Task: estimate the r²SCAN result for trigonal Ti2NaKTe4 in #164.
Answer: energy of formation -1.01 eV per atom

Task: estimate the r²SCAN result for tetragonal AlCo2W3 in #123.
Answer: energy of formation -0.03 eV per atom

Q: What does r2SCAN+U give for orthorhombic VInO3 in #24?
A: The energy of formation is -2.20 eV per atom.

Task: estimate the r2SCAN+rVV10 result for monoclinic SnScBiO5 in #14.
Answer: energy of formation -2.39 eV per atom